Computed values

| formula | space group | functional | result |
|---|---|---|---|
| VSc2C2 | C2/c, #15 | r2SCAN meta-GGA | plasma energy 2.52 eV; square root of the mean-square Fermi velocity 2.74 ×10⁵ m/s; product of resistivity and mean free path 22.2 ×10⁻¹⁶ Ω m²; smallest principal plasma frequency 2.21 eV; ωp,max 3.02 eV; product of bulk resistivity and mean free path (ρ0λ) along the optimal axis 16.0 ×10⁻¹⁶ Ω m² |
| Pt3CoCa2Si4 | P-4m2, #115 | r2SCAN meta-GGA | Ca 3d PDOS at EF (states/eV/Ca atom) 0.35; Co 3d PDOS at EF (states/eV/Co atom) 0.65; Pt 5d PDOS at EF (states/eV/Pt atom) 0.21; Si 3p PDOS at EF (states/eV/Si atom) 0.36 |